ordered Cd<sub>0.5</sub>Zn<sub>0.5</sub>O (P3m1) (-1% biaxial strain in the (0001) plane) was studied in SevenNet-0 (machine-learned potential), where its strain-induced change in total energy equals 1.306 meV per atom and its average in-plane stress (σ<sub>xx</sub> + σ<sub>yy</sub>)/2 (tensile > 0) equals -1.446 GPa. Th5Sn3 (P63/mcm) was studied in PET-OMat-S (machine-learned potential), where its elastic modulus C<sub>44</sub> equals 31.18 GPa, its VRH Poisson's ratio equals 0.302, its polycrystalline P-wave velocity equals 3.328 km/s, its transverse elastic wave velocity in the polycrystal equals 1.772 km/s and its elastic Debye temperature θ<sub>D</sub> equals 187.1 K.